First-principles data

Compound  Space group  System  expt.  Theory  Result
Au2Ni  C2/m  external pressure of 16 GPa  -  PET-OMat-S (machine-learned potential)  mean atomic volume 14.2 Å³/atom
Pd6SbY  P4/mmm  -  -  PBEsol+DMFT  maximum dynamically screened moment of a d shell in the paramagnetic state 0.021 μB; largest instantaneous d-electron local moment 0.682 μB; quasiparticle mass renormalization 1.026
BrF2NaSn  P21/m  using the NaSnF2Cl cell parameters  -  DFT-HSE06  CBM effective mass 0.65 m_0
BiKO6Ti2  R3  -  K0.5Bi0.5TiO3 (alloy, P4mm): optical gap 3.01 eV (ceramic, direct, UV-visible)  DSH  calculated VBM–CBM gap 5.00 eV
TiMo3S2Te6  P3m1  -  -  M06-SX  calculated VBM–CBM gap 0.00 eV
Ag3BaO6Sr2  C2/m  -  -  HISS+SOC  electronic DOS in a window of about ±0.4 eV centered on the Fermi energy 0.120 states/eV per atom
Ge2SSeTe2  P2  using the Sn2SSeTe2 cell parameters  -  DFT-r2SCAN  calculated lowest direct bandgap 0.745 eV
IOSc  C2/m  -1% isotropic strain within the (100) plane  -  HSE06+D3  mean atomic volume 22.4 Å³/atom
Ba3CaTe4  P4/mmm  -  -  DFT-r2SCAN  bulk modulus B 32 GPa
Ca6Ga2O  Fm-3m  -  -  DFT-PBEsol  formation energy -0.84 eV atom⁻¹
Mg2S2SeZn  Cmc21  -  -  DFT-PBEsol  mean atomic volume 22.5 Å³/atom
AgPdSc2  Fm-3m  -  -  DFT-r2SCAN  cell parameter a 6.712 Å; density ρ 6.682 g cm⁻³; mean NN distance 2.906 Å
Co3Ni  P-6m2  +1% isotropic strain within the (0001) plane  -  r2SCAN-L  mean atomic volume 10.8 Å³/atom
BaCu2O2  I41/amd  +2% axial strain in the [001] direction  -  optB88-vdW  energy relative to the unstrained structure 2.258 meV/atom; σ_uniaxial (tensile > 0) 2.124 GPa
CrCo2Ge  P4/mmm  at 6 GPa  -  DFT-PBEsol  cell parameter a 3.885 Å; c 2.941 Å; density ρ 9.070 g cm⁻³; mean NN distance 2.436 Å; distance from germanium to the closest atom in its first coordination shell 2.436 Å; first-shell Ge bond distance (max.) 2.941 Å
AuBiO2  P63/mmc  -  -  MACE-MPA-0 (machine-learned potential)  min. optical phonon freq. at Γ (imag. as negative) 21.07 cm-1